1. amorphous phase of In-Ga-Zn-O with 3:2:1 cation stoichiometry, O atom (of a hydroxyl; neighbours In at 2.23 Å (which has 6 O), In at 2.27 Å (6 O), In at 2.27 Å (6 O); H at 0.972 Å; 0.97 Å from the defect) at interstitial H (charge -1; as a hydroxyl; nearest metals In at 2.6 Å, In at 2.6 Å, Ga at 2.7 Å, In at 2.7 Å and Ga at 3.0 Å): LAK ΔSCF on r2SCAN geometries (remark: a learned potential made the glass; it may ionize in a larger cell; metals trap two of the electrons, and in HSE06 such forms are almost never as stable as charge +1; without the cell's charged background, about 0.2 eV higher per unit of positive charge) O 1s BE shift vs. mean O BE of the defect-free film 1.39 eV